DFT results

[GGA-PBEsol] Fe4RhPd4 [I4/mmm], neutral Pd vacancy defect, supercell size: 27 atoms: electronic density of states near the Fermi level (within about 0.4 eV) = 1.043 states/eV per atom, spin polarisation near the Fermi level = -43.61 %, net spin magnetisation per cell = 40.78 Bohr magnetons, largest atomic spin magnetic moment = 3.040 Bohr magnetons
[LAK] RuSe2 (ruthenium diselenide) [Pa-3], neutral Ru on the Se site, 24-atom cell, Se-rich growth conditions (remark: doubtful: it includes the strain energy of another functional's geometry): E_f = 4.2 eV
[r²SCAN+SOC] Ti2HfMoC4 [C2/m]: electronic density of states near the Fermi level (within about 0.2 eV) = 0.318 states/eV per atom
[PET-OMat-S (machine-learned potential)] ordered PbS0.75Te0.25 [Pm], Pb-site Bi (site 1 of 4), 1-in-16 replacement (remark: doubtful: it includes the strain energy of another functional's geometry): energy of substitution = 0.8 eV